Computed values

* SrScSb (space group P4/nmm, no. 129): r²SCAN+rVV10 energy of formation -0.96 eV per atom
* LiSrZnAlO4 (space group I-4): DFT (r2SCAN) energy of formation -2.62 eV per atom